First-principles data

HoMg(110) [Pm-3m]/AlInN2(100) [Pmc21] [wurtzite (11-20)]; r2SCAN+rVV10 (remark: this method failed a lab check: work of separation); interface separation energy 2.92 J m⁻²
B-terminated HfB2(0001) (aluminium diboride structure) with a RuAl(110) overlayer; r2SCAN+rVV10; work of interfacial separation per unit area 4.86 J m⁻²; metal–substrate work of adhesion W_a (not exceeding 2σ_metal) 4.86 J m⁻²; equilibrium contact angle 37 °; interfacial distance 1.82 Å
InP(110) [F-43m]/TiO2(110) [P42/mnm]; r2SCAN+rVV10; interface separation energy 0.45 J m⁻²; shortest interfacial contact distance 1.61 Å; interface dipole barrier -0.88 eV
Be(0001) [P63/mmc]/BaAg5(10-10) [P6/mmm]; r2SCAN+rVV10; interface separation energy 1.92 J m⁻²; shortest interfacial contact distance 2.26 Å; interfacial contact potential 1.27 eV
TiH2(112) [I4/mmm]/LiNbO3(11-20) [R3c]; r2SCAN+rVV10 (remark: this method failed a lab check: work of separation); interface separation energy 2.16 J m⁻²
PdTe2(0001) [P-3m1]/NiSi(001) [Pnma]; r2SCAN+rVV10; interface separation energy 1.38 J m⁻²; shortest interfacial contact distance 2.47 Å; interfacial contact potential 0.27 eV
Ba3SiO5(110) [I4/mcm]/Y2MoO6(100) [C2/c]; r2SCAN+rVV10; interface separation energy 1.34 J m⁻²; shortest interfacial contact distance 2.21 Å; interface dipole barrier -1.53 eV
SiTe2(0001) [P-3m1]/Ga2Te5(101) [I4/m]; r2SCAN+rVV10 (remark: this method failed a lab check: work of separation); interface separation energy 0.15 J m⁻²
AlF3(10-14) [R-3c]/AlAs(110) [F-43m]; r2SCAN+rVV10; interface separation energy 0.90 J m⁻²; shortest interfacial contact distance 1.80 Å; interface dipole barrier 1.63 eV
La2O3(0001) (A-type sesquioxide structure) with a Ru(0001) overlayer; r2SCAN+rVV10 (remark: this method failed a lab check: a work of adhesion's change between two substrates); work of interfacial separation per unit area 1.36 J m⁻²; metal–substrate work of adhesion W_a (not exceeding 2σ_metal) 1.36 J m⁻²; equilibrium contact angle 126 °
NbIr(110) [P4/mmm]/GaSb(100) [F-43m]; r2SCAN+rVV10 (remark: this method failed a lab check: work of separation); interface separation energy 3.02 J m⁻²
La(0001) [P63/mmc]/GdNbO4(22-1) [C2/c]; r2SCAN+rVV10 (remark: this method failed a lab check: work of separation); interface separation energy 1.93 J m⁻²
TaC(100) [Fm-3m]/LuN(100) [Fm-3m]; r2SCAN+rVV10 (remark: this method failed a lab check: work of separation); interface separation energy 1.03 J m⁻²
SiC(11−20) (4H structure) with a Mg(0001) overlayer; r2SCAN+rVV10 (remark: this method failed its lab check); work of interfacial separation per unit area 2.14 J m⁻²; metal–substrate work of adhesion W_a (not exceeding 2σ_metal) 1.33 J m⁻²; equilibrium contact angle 0 °
NaF(001) (rock salt structure) with a Hf(0001) overlayer; r2SCAN+rVV10 (remark: this method failed a lab check: a work of adhesion's change between two substrates); work of interfacial separation per unit area 0.52 J m⁻²; metal–substrate work of adhesion W_a (not exceeding 2σ_metal) 0.52 J m⁻²; equilibrium contact angle 139 °
Mg-terminated MgB2(0001) (aluminium diboride structure) with a NiAl(110) overlayer; r2SCAN+rVV10; work of interfacial separation per unit area 2.58 J m⁻²; metal–substrate work of adhesion W_a (not exceeding 2σ_metal) 2.58 J m⁻²; equilibrium contact angle 73 °; interfacial distance 2.39 Å